{"formula": "WMoS4", "sg": "P-3m1", "xc": "PBE+D3(BJ)", "unit-cell parameter a [Å]": 3.151, "lattice constant c [Å]": 24.20, "ρ_calc [g/cm^3]": 6.513, "avg. NN distance r_NN [Å]": 2.403}
{"formula": "TaGe2Sb", "sg": "R3m", "case": "+3% biaxial strain in the (0001) plane", "xc": "r2SCAN meta-GGA", "unit-cell parameter a [Å]": 3.839, "lattice constant c [Å]": 20.39, "ρ_calc [g/cm^3]": 8.576, "avg. NN distance r_NN [Å]": 2.677, "minimum distance from Ge to its nearest neighbors [Å]": 2.598, "longest Ge–neighbour distance in the first coordination sphere [Å]": 2.674}
{"formula": "Sn2GeSe6", "sg": "C2/m", "case": "-2.4% biaxial strain in the (001) plane", "xc": "PBE+D3(BJ)", "unit-cell parameter a [Å]": 13.34, "lattice constant b [Å]": 3.677, "lattice constant c [Å]": 9.037, "ρ_calc [g/cm^3]": 6.056, "avg. NN distance r_NN [Å]": 2.637, "minimum distance from Ge to its nearest neighbors [Å]": 2.594}
{"formula": "AlGa4As2Sb3", "sg": "R3m", "xc": "DFT (PBE)", "unit-cell parameter a [Å]": 4.276, "lattice constant c [Å]": 52.27, "ρ_calc [g/cm^3]": 4.940, "avg. NN distance r_NN [Å]": 2.571}
{"formula": "Ga2FeMnF10", "sg": "C2/m", "case": "biaxial ε_∥ = -1.5%, (001) plane", "xc": "DFT (PBE)", "unit-cell parameter a [Å]": 9.916, "lattice constant b [Å]": 3.731, "lattice constant c [Å]": 10.22, "ρ_calc [g/cm^3]": 3.930, "avg. NN distance r_NN [Å]": 1.910, "minimum distance from Fe to its nearest neighbors [Å]": 1.922}
{"formula": "HfTaV2Si4", "sg": "Pmmm", "xc": "DFT (PBE)", "unit-cell parameter a [Å]": 3.517, "lattice constant b [Å]": 4.484, "lattice constant c [Å]": 7.580, "ρ_calc [g/cm^3]": 7.969, "avg. NN distance r_NN [Å]": 2.574}
{"formula": "ZnNSe3", "sg": "C2/m", "case": "at a pressure of 4.5 GPa", "xc": "PBE+D3(BJ)", "unit-cell parameter a [Å]": 5.789, "lattice constant b [Å]": 9.990, "lattice constant c [Å]": 6.494, "ρ_calc [g/cm^3]": 5.910, "avg. NN distance r_NN [Å]": 2.010, "minimum distance from Zn to its nearest neighbors [Å]": 2.571}
{"formula": "CdAu2Pr", "sg": "Fm-3m", "xc": "DFT (PBEsol)", "remark": "not the ground state", "unit-cell parameter a [Å]": 6.983, "ρ_calc [g/cm^3]": 12.62, "avg. NN distance r_NN [Å]": 3.024, "minimum distance from Au to its nearest neighbors [Å]": 3.024, "longest Au–neighbour distance in the first coordination sphere [Å]": 3.024}
{"formula": "TaZrGe2", "sg": "Immm", "xc": "DFT (PBE)", "unit-cell parameter a [Å]": 3.810, "lattice constant b [Å]": 4.959, "lattice constant c [Å]": 7.694, "ρ_calc [g/cm^3]": 9.538, "avg. NN distance r_NN [Å]": 2.695}
{"formula": "Cu2NiCo", "sg": "Pmmm", "xc": "DFT (PBEsol)", "unit-cell parameter a [Å]": 2.451, "lattice constant b [Å]": 3.599, "lattice constant c [Å]": 4.927, "ρ_calc [g/cm^3]": 9.349, "avg. NN distance r_NN [Å]": 2.451}
{"formula": "Mg2CdO3", "sg": "C2/m", "case": "+1.5% biaxial strain in the (100) plane", "xc": "DFT (PBEsol)", "unit-cell parameter a [Å]": 13.45, "lattice constant b [Å]": 3.142, "lattice constant c [Å]": 6.356, "ρ_calc [g/cm^3]": 5.331, "avg. NN distance r_NN [Å]": 2.120, "minimum distance from Cd to its nearest neighbors [Å]": 2.246}
{"formula": "thortveitite-type V2Zn2O7", "xc": "DFT (PBE)", "unit-cell parameter a [Å]": 7.057, "lattice constant b [Å]": 8.468, "lattice constant c [Å]": 5.082, "ρ_calc [g/cm^3]": 3.986, "avg. NN distance r_NN [Å]": 1.770, "conventional unit cell angle β [deg]": 109.0}